1. cleavage of the Si–O bond by HF in water for the SiF<sub>3</sub>-OSiH<sub>3</sub> cluster model of SiO<sub>2</sub>, explicit solvation by 6 further H2O, 1 mol dm⁻³ etchant, by an associative mechanism: ωB97M-V/C-PCM//B3LYP-D4 (remark: this method missed its lab check; the change with temperature is unreliable; rough, as its top isn't a saddle) log10 of the Eyring rate per bond in s⁻¹ (80 °C, 1 mol/L of etchant) 4.3
2. aqueous reaction of H<sub>3</sub>PO<sub>4</sub> with BF<sub>2</sub>-OSi(OH)<sub>3</sub> (a model cluster for borosilicate glass) that breaks the B–O bond, explicit solvation by 3 further H2O, 1 mol dm⁻³ etchant, by an associative mechanism: ωB97M-V/SMD//B3LYP-D4 (remark: this method missed its lab check; the change with temperature is unreliable; rough, as its top isn't a saddle) log10 of the Eyring rate per bond in s⁻¹ (80 °C, 1 mol/L of etchant) 1.5
3. aqueous cleavage of the Hf-O bond of Hf(OH)3-OAl(OH)2(H2O) (a cluster model of doped or mixed HfO2) by water, hydrolysis pathway, in pure water, 3 extra water molecules treated explicitly: ωB97M-V/C-PCM//B3LYP-D4 (remark: this method missed its lab check; the change with temperature is unreliable; the metal has fewer neighbors than in many solids, so may react far more easily than its film; the metal may hold too few waters; ωB97M-V's barriers on metals are below measured ones; forms with a further bridge, which can be much lower, were left out) log10 of the Eyring rate per bond in s⁻¹ (80 °C, in pure water) 2.8, log10 of the Eyring rate per bond in s⁻¹ (160 °C, in pure water) 4.3
4. the aqueous cleavage of the Si-O bond of Si(CH3)3-OSiH3 (a cluster model of a low-k organosilicate) by H3PO4 with H3O⁺, 3 further explicit waters, etchant at 1 mol/L, its parts already together, direct path with no adduct: PBE0-D3(BJ)/SMD//B3LYP-D4 (remark: this method missed its lab check; the change with temperature is unreliable) log10 of the Eyring rate per bond in s⁻¹ (80 °C, 1 mol/L of preassociated etchant) -3.2, log10 of the Eyring rate per bond in s⁻¹ (160 °C, 1 mol/L of preassociated etchant) -2.0
5. Ge–Ge bond scission in Ge(OH)<sub>3</sub>-GeH<sub>3</sub> (Ge cluster model) by aqueous HF<sub>2</sub>⁻ in the presence of NH<sub>4</sub>⁺, 3 extra explicit H2O, [preassociated etchant] = 1 M, associative mechanism: ωB97M-V/C-PCM//B3LYP-D4 (remark: this method missed its lab check; the change with temperature is unreliable; ωB97M-V's barriers for Ge and SiGe are far above those from measured etch rates) log10 of the Eyring rate per bond in s⁻¹ (80 °C, 1 mol/L of preassociated etchant) -9.3
6. the aqueous oxidation of the Si-H bond of Si(SiH3)F2-H (a cluster model of silicon) by H2O2 with HCl, 3 further explicit waters, etchant at 1 mol/L, its parts already together, multistep oxidation: LC-ωPBE-D3(BJ)/SMD//B3LYP-D4 (remark: this method missed its lab check; the change with temperature is unreliable) log10 of the Eyring rate per bond in s⁻¹ (80 °C, 1 mol/L of preassociated etchant) -6.4
7. HF<sub>2</sub>⁻-induced rupture of the Si–Si bond in the model silicon cluster SiF<sub>3</sub>-SiF<sub>3</sub> in water, explicit solvation by 3 further H2O, 1 mol dm⁻³ etchant, by an associative mechanism: ωB97M-V/C-PCM//B3LYP-D4 (remark: this method missed its lab check; the change with temperature is unreliable) log10 of the Eyring rate per bond in s⁻¹ (80 °C, 1 mol/L of etchant) 8.0
8. Si–H bond scission by HF(aq) in the Si(SiH<sub>3</sub>)<sub>3</sub>–H cluster model of Si, without additional explicit water molecules, etchant 1 mol L⁻¹, direct path (no adduct): ωB97M-V/C-PCM//B3LYP-D4 (remark: this method missed its lab check; the change with temperature is unreliable) log10 of the Eyring rate per bond in s⁻¹ (80 °C, 1 mol/L of etchant) -14.5
9. aqueous etching of the Si–O linkage of the cluster Si(OH)<sub>3</sub>-OC<sub>2</sub>H<sub>5</sub>, a model of deposited SiO<sub>2</sub>, by HF, explicit solvation by 3 further H2O, 1 mol dm⁻³ etchant, by an associative mechanism: LC-ωPBE-D3(BJ)/SMD//B3LYP-D4 (remark: this method missed its lab check; the change with temperature is unreliable) log10 of the Eyring rate per bond in s⁻¹ (80 °C, 1 mol/L of etchant) 0.8
10. the aqueous cleavage of the Si-Cl bond of Si(SiH3)3-Cl (a cluster model of silicon after a halogen's etch) by acid hydrolysis with H3O⁺, 1 further explicit water, etchant at 1 mol/L, direct path with no adduct: r²SCAN-D4/SMD//B3LYP-D4 (remark: this method missed its lab check; the change with temperature is unreliable; rough, as its top isn't a saddle; with so few waters the barrier may be far off) log10 of the Eyring rate per bond in s⁻¹ (80 °C, 1 mol/L of etchant) -6.3, log10 of the Eyring rate per bond in s⁻¹ (160 °C, 1 mol/L of etchant) -4.1
11. aqueous reaction of OH⁻ and N(CH3)4⁺ with Si(OH)3-NHSi(OH)3 (a model cluster for Si3N4) that breaks the Si–N bond, 3 further explicit waters, etchant at 1 mol/L, its parts already together, associative path: PBE0-D3(BJ)/SMD//B3LYP-D4 (remark: this method missed its lab check; the change with temperature is unreliable; ωB97M-V's Si-N barriers are far below those from measured etch rates) log10 of the Eyring rate per bond in s⁻¹ (80 °C, 1 mol/L of preassociated etchant) 4.6
12. aqueous cleavage of the Si-N bond of Si(OSi(OH)3)(OH)2-NHSiH3 (a cluster model of nitride with silica on it) by HF with HCl, 3 extra explicit H2O, [preassociated etchant] = 1 M, associative mechanism: ωB97M-V/C-PCM//B3LYP-D4 (remark: this method missed its lab check; the change with temperature is unreliable; ωB97M-V's Si-N barriers are far below those from measured etch rates) log10 of the Eyring rate per bond in s⁻¹ (80 °C, 1 mol/L of preassociated etchant) 9.5
13. reaction of SiH<sub>2</sub>(OH)-H with F⁻ in water that breaks the Si–H bond, explicit solvation by 3 further H2O, 1 mol dm⁻³ etchant, by an associative mechanism: DLPNO-CCSD(T)/CBS//B3LYP-D4 plus ωB97M-V/SMD solvation (remark: this method missed its lab check; the change with temperature is unreliable) log10 of the Eyring rate per bond in s⁻¹ (80 °C, 1 mol/L of etchant) -2.5
14. the aqueous oxidation of the Si-Si bond of SiH(OH)-Si on an edge of a ten-atom cage cut from silicon and capped with H, as on a (100) face (a cluster model of silicon) by ClO⁻, 3 further explicit waters, etchant at 1 mol/L, multistep oxidation: r²SCAN-D4/SMD//B3LYP-D4 (remark: this method missed its lab check; the change with temperature is unreliable; only the oxidant's O transfer was searched, and its Cl transfer may be much faster) log10 of the Eyring rate per bond in s⁻¹ (80 °C, 1 mol/L of etchant) 6.0
15. cleavage of the Si–O bond by H<sub>3</sub>PO<sub>4</sub> in water for the Si(OH)<sub>3</sub>-OSiH<sub>3</sub> cluster model of SiO<sub>2</sub>, explicit solvation by 6 further H2O, 1 mol dm⁻³ etchant, by an associative mechanism: LC-ωPBE-D3(BJ)/SMD//B3LYP-D4 (remark: this method missed its lab check; the change with temperature is unreliable) log10 of the Eyring rate per bond in s⁻¹ (80 °C, 1 mol/L of etchant) 0.8, log10 of the Eyring rate per bond in s⁻¹ (160 °C, 1 mol/L of etchant) 1.2
16. Si-O scission by HF(aq) in Si(OH)<sub>3</sub>-OAl(OH)<sub>2</sub>(H<sub>2</sub>O) (Al silicate cluster), explicit solvation by 3 further H2O, 1 mol dm⁻³ etchant, by an associative mechanism: r²SCAN-D4/SMD//B3LYP-D4 (remark: this method missed its lab check; the change with temperature is unreliable; the metal has fewer neighbors than in many solids, so may react far more easily than its film; the metal may hold too few waters; forms with a further bridge, which can be much lower, were left out) log10 of the Eyring rate per bond in s⁻¹ (80 °C, 1 mol/L of etchant) 6.2
17. Si–H bond scission by HF(aq) in the SiH(SiH<sub>3</sub>)<sub>2</sub>–H cluster model of Si, explicit solvation by 6 further H2O, 1 mol dm⁻³ etchant, by an associative mechanism: LC-ωPBE-D3(BJ)/SMD//B3LYP-D4 (remark: this method missed its lab check; the change with temperature is unreliable) log10 of the Eyring rate per bond in s⁻¹ (80 °C, 1 mol/L of etchant) -1.4
18. HF<sub>2</sub>⁻ attack on a Hf(OH)F<sub>2</sub>-OHf(OH)<sub>3</sub> cluster representing HfO<sub>2</sub> with Hf–O bond rupture in aqueous medium, 3 added explicit waters, c(etchant) = 1 mol/L, via initial addition of the new group to the metal: ωB97M-V/C-PCM//B3LYP-D4 (remark: this method missed its lab check; the change with temperature is unreliable; the metal has fewer neighbors than in many solids, so may react far more easily than its film; the metal may hold too few waters; ωB97M-V's barriers on metals are below measured ones; forms with a further bridge, which can be much lower, were left out) log10 of the Eyring rate per bond in s⁻¹ (80 °C, 1 mol/L of etchant) 3.9
19. the aqueous cleavage of the Si-Si bond of Si(OH)F-Si on an edge of a ten-atom cage cut from silicon and capped with H, as on a (100) face (a cluster model of silicon) by water (helped by NH3), 3 further explicit waters, etchant at 1 mol/L, associative path: PBE0-D3(BJ)/SMD//B3LYP-D4 (remark: this method missed its lab check; the change with temperature is unreliable) log10 of the Eyring rate per bond in s⁻¹ (80 °C, 1 mol/L of etchant) 4.8
20. Si(OH)<sub>3</sub>–OSi(OH)<sub>2</sub>F + H2O (aqueous Si–O cleavage assisted by H<sub>3</sub>PO<sub>4</sub>, SiO<sub>2</sub> cluster model), explicit solvation by 3 further H2O, 1 mol dm⁻³ etchant, by an associative mechanism: r²SCAN-D4/SMD//B3LYP-D4 (remark: this method missed its lab check; the change with temperature is unreliable) log10 of the Eyring rate per bond in s⁻¹ (80 °C, 1 mol/L of etchant) 3.1, log10 of the Eyring rate per bond in s⁻¹ (160 °C, 1 mol/L of etchant) 2.7
21. the aqueous cleavage of the Ti-N bond of Ti(OH)3-NH2 (a cluster model of the oxidised surface of a nitride of Ti) by HF2⁻, 3 further explicit waters, etchant at 1 mol/L, a path on which the metal first binds the new group: ωB97M-V/C-PCM//B3LYP-D4 (remark: this method missed its lab check; the change with temperature is unreliable; the metal has fewer neighbors than in many solids, so may react far more easily than its film; the metal may hold too few waters; ωB97M-V's barriers on metals are below measured ones) log10 of the Eyring rate per bond in s⁻¹ (80 °C, 1 mol/L of etchant) 9.6
22. aqueous reaction of HCl with Si(NHSiH<sub>3</sub>)<sub>2</sub>F–NHSiH<sub>3</sub> (a molecular model of silicon nitride) to cleave the Si–N linkage, 3 extra explicit H2O, [preassociated etchant] = 1 M, associative mechanism: PBE0-D3(BJ)/SMD//B3LYP-D4 (remark: this method missed its lab check; the change with temperature is unreliable; ωB97M-V's Si-N barriers are far below those from measured etch rates) log10 of the Eyring rate per bond in s⁻¹ (80 °C, 1 mol/L of preassociated etchant) 2.9
23. Sn–O bond cleavage in Sn(CH<sub>3</sub>)<sub>2</sub>(OH)-OSn(OH)<sub>2</sub>CH<sub>3</sub> (tin-oxo photoresist cluster model) by HCl in aqueous solution, extra explicit H2O: 3, etchant: 1 mol/L, preassociated, pathway: metal binds incoming ligand first: PBE0-D3(BJ)/SMD//B3LYP-D4 (remark: this method missed its lab check; the change with temperature is unreliable; the vibrations don't confirm a saddle; a lower path may exist; the metal has fewer neighbors than in many solids, so may react far more easily than its film; the metal may hold too few waters; ωB97M-V's barriers on metals are below measured ones; forms with a further bridge, which can be much lower, were left out) log10 of the Eyring rate per bond in s⁻¹ (80 °C, 1 mol/L of preassociated etchant) 9.8
24. Ge-O bond breaking by H2O in the water-solvated Ge(OH)<sub>3</sub>-OGe(OH)<sub>3</sub> cluster model of GeO<sub>2</sub>, 1 additional explicit water molecule(s), neat water, associative pathway: ωB97M-V/C-PCM//B3LYP-D4 (remark: this method missed its lab check; the change with temperature is unreliable) log10 of the Eyring rate per bond in s⁻¹ (80 °C, in pure water) 1.1, log10 of the Eyring rate per bond in s⁻¹ (160 °C, in pure water) 1.7